DFT results

Within CCSD(T)//PBE0-D3(BJ), the gas-phase reaction GaH2Et → GaHEt + H (remark: not checked against measurements) is found to have a bond dissociation enthalpy at 298 K of 339.6 kJ mol⁻¹.
the gas-phase reaction SnMe3(NEtMe) → SnMe3 + NEtMe was studied in ωB97M-V//PBE0-D3(BJ) (remark: not checked against measurements), where its bond dissociation enthalpy at 298 K equals 263.8 kJ mol⁻¹, its ΔG_rxn at 298 K and 1 bar equals 207 kJ mol⁻¹, its ΔG_rxn at 500 K and 1 bar equals 168 kJ mol⁻¹ and its ΔG_rxn at 700 K and 1 bar equals 130 kJ mol⁻¹.
Within ωB97M-V//PBE0-D3(BJ), the gas-phase reaction TiCl3(OMe) → TiCl3 + OMe (remark: not checked against measurements; unsure, as CCSD(T) disagrees) is found to have a bond dissociation enthalpy at 298 K of 367.2 kJ mol⁻¹, a ΔG_rxn at 298 K and 1 bar of 318 kJ mol⁻¹, a ΔG_rxn at 500 K and 1 bar of 283 kJ mol⁻¹ and a ΔG_rxn at 700 K and 1 bar of 248 kJ mol⁻¹.
Within r2SCAN-D4//PBE0-D3(BJ), the gas-phase reaction AlEt3(NH3) → AlEt3 + NH3 (remark: this method missed its lab check) is found to have a bond dissociation enthalpy at 298 K of 101.5 kJ mol⁻¹.
the gas-phase reaction TiF(NMe2)3 → TiF(NMe2)2 + NMe2 was studied in ωB97M(2)//PBE0-D3(BJ) (remark: not checked against measurements), where its bond dissociation enthalpy at 298 K equals 335.7 kJ mol⁻¹.
the gas-phase reaction InH2(OEt) → InH2 + OEt was studied in ωB97M-V//PBE0-D3(BJ) (remark: not checked against measurements), where its bond dissociation enthalpy at 298 K equals 323.7 kJ mol⁻¹, its ΔG_rxn at 298 K and 1 bar equals 275 kJ mol⁻¹, its ΔG_rxn at 500 K and 1 bar equals 242 kJ mol⁻¹ and its ΔG_rxn at 700 K and 1 bar equals 209 kJ mol⁻¹.
the gas-phase reaction MnCp2 → MnCp + Cp was studied in r2SCAN-D4//PBE0-D3(BJ) (remark: not checked against measurements; a ground state's spin is unsure), where its bond dissociation enthalpy at 298 K equals 269.9 kJ mol⁻¹.
the gas-phase reaction Cu(acac)(CNMe) → Cu(acac) + CNMe (CNMe: methyl isocyanide, acac: acetylacetonato) was studied in PBE0-D3(BJ) (remark: this method missed its lab check), where its bond dissociation enthalpy at 298 K equals 179.2 kJ mol⁻¹ and its entropy change of the reaction at 298 K and 1 bar equals 146 J/(mol K).